Calculated properties

r2SCAN+SOC run on Bi₄V₂O₁₁ (Cm, #8), conduction-band electrons finished: S (600 K, doping 1e+18 cm⁻³) = -627 μV/K, S (600 K, doping 1e+19 cm⁻³) = -430 μV/K, S (600 K, doping 1e+20 cm⁻³) = -244 μV/K, S (600 K, doping 1e+21 cm⁻³) = -114 μV/K
r2SCAN+U run on Li2MnSiO4 (Pc), at 600 K finished: lattice contribution to the thermal conductivity = 3.6 W/m·K, lattice contribution to thermal conductivity in the isotopically pure limit = 3.6 W/m·K, polycrystalline lattice thermal conductivity (100 nm grain size) = 2.9 W/m·K, thermal diffusivity due to phonons = 1.0 mm²/s, ρc_v = 3.48 MJ/(m³ K), heat-capacity-weighted mean anharmonic linewidth relative to frequency (%) = 4.0
r2SCAN+SOC run on Ag2CdGeTe2Se2 (Fmm2) (remark: The undoped crystal's own electrons and holes change the coefficient by 10 μV/K or more up to 10¹⁹ per cm³ at 300 K, up to 10²⁰ at 600 K and up to 10²⁰ at 900 K, and the second set's often at heavier doping and lower temperature too. Those values, of which some even have their sign reversed, hang on the gap, and on giving electrons and holes the same relaxation time. r2SCAN usually makes a gap too narrow. HSE06 gives these bands a gap of 0.41 eV) finished: a-axis electrical conductivity per relaxation time σ/τ of the undoped material at room temperature = 0.65 ×10¹⁸ per Ω m s, a-axis electrical conductivity per relaxation time σ/τ of the undoped material at 600 K = 2.2 ×10¹⁸ per Ω m s, a-axis electrical conductivity per relaxation time σ/τ of the undoped material at 900 K = 4.8 ×10¹⁸ per Ω m s, conductivity-to-relaxation-time ratio (undoped, b direction, 300 K) = 0.33 ×10¹⁸ per Ω m s, conductivity-to-relaxation-time ratio (undoped, b direction, 600 K) = 1.2 ×10¹⁸ per Ω m s, conductivity-to-relaxation-time ratio (undoped, b direction, 900 K) = 2.4 ×10¹⁸ per Ω m s
r²SCAN run on Cd₅(BO₃)₃Cl (Cm, #8) finished: elastic stiffness constant C11 = 180 GPa, elastic stiffness constant C12 = 77.4 GPa, elastic stiffness constant C13 = 103 GPa, elastic stiffness constant C22 = 139 GPa, elastic stiffness constant C23 = 89.7 GPa, elastic stiffness constant C33 = 150 GPa
r²SCAN run on LaInO₃ (lanthanum indate) (P2₁/m, #11) finished: mass-specific isochoric heat capacity at 298 K = 0.343 J/(g K)
HSE06+SOC run on RbAuF₄ (rubidium tetrafluoroaurate) (I4/mcm, #140), conduction-band electrons finished: S (300 K, doping 1e+18 cm⁻³) = -717 μV/K, S (300 K, doping 1e+19 cm⁻³) = -519 μV/K, S (300 K, doping 1e+20 cm⁻³) = -322 μV/K, S (300 K, doping 1e+21 cm⁻³) = -134 μV/K
r2SCAN+U run on MgVO₃ (Pnma, #62) finished: frequency of the highest phonon mode = 766 cm⁻¹, ωLO,max at Γ = 765 cm⁻¹, phonon band centre = 381 cm⁻¹, Debye temperature from the mean lattice vibrational frequency = 730 K, maximum phonon gap width Δω_max = 66 cm⁻¹, zero-point energy = 70.8 meV per atom
r²SCAN run on Cu₂Cr₃SnS₈ (R-3m, #166) finished: net spin moment = 0.00 μB per atom
r²SCAN run on K₄P₂O₆·4H₂O (Cc, #9) finished: square root of the per-axis mean-square displacement (MSD) of K at 298 K = 0.152 Å, square root of the per-axis mean-square displacement (MSD) of H at 298 K = 0.184 Å, square root of the per-axis mean-square displacement (MSD) of P at 298 K = 0.110 Å, square root of the per-axis mean-square displacement (MSD) of O at 298 K = 0.152 Å
HSE06 run on KTh2(PO4)3 (C2/c) finished: high-frequency dielectric constant = 2.99, refractive index n = 1.73, linear birefringence = 0.049, optical reflectivity at photon energies below Eg = 0.072, electronic polarizability = 23.1 Å³ per formula unit
HSE06+SOC run on ZnTiF₆ (zinc hexafluorotitanate) (R-3, #148), conduction-band electrons (remark: The electrons are so heavy that they may hop rather than move in bands, which the calculation assumes) finished: S (900 K, doping 1e+18 cm⁻³) = -912 μV/K, S (900 K, doping 1e+19 cm⁻³) = -714 μV/K, S (900 K, doping 1e+20 cm⁻³) = -516 μV/K, S (900 K, doping 1e+21 cm⁻³) = -316 μV/K
r²SCAN run on AgCuS (silver copper sulfide) (Pnma, #62) finished: average vibrational frequency of the silver atoms = 71 cm⁻¹, average vibrational frequency of the copper atoms = 117 cm⁻¹, average vibrational frequency of the sulfur atoms = 257 cm⁻¹
HSE06+SOC run on Ba₃Te₂Se (Immm, #71), conduction-band electrons finished: (PF/τ)_max (300 K) = 10 ×10¹⁰ W/(m K² s), (PF/τ)_max (600 K) = 26 ×10¹⁰ W/(m K² s), (PF/τ)_max (900 K) = 46 ×10¹⁰ W/(m K² s)
r2SCAN+U run on NiMn₂Ti₃(PO₄)₆ (R3, #146), at 300 kelvin finished: cutoff frequency for 50% of the phonon heat transport in 100 nm grains = 69 cm⁻¹, cutoff frequency for 90% of the phonon heat transport in 100 nm grains = 194 cm⁻¹
r2SCAN+rVV10 run on Ba(OH)Cl·2H₂O (P4/nmm, #129) finished: energy above the ground-state hull = 0.0 meV per atom, cohesive energy of the solid = 4.00 eV/atom, D_calc = 3.30 g cm⁻³
HSE06+SOC run on SnGe₂Si (I-42d, #122) finished: undoped conductivity σ divided by scattering time τ at 600 K = 0.0011 ×10¹⁸ per Ω m s, undoped conductivity σ divided by scattering time τ at 900 K = 0.044 ×10¹⁸ per Ω m s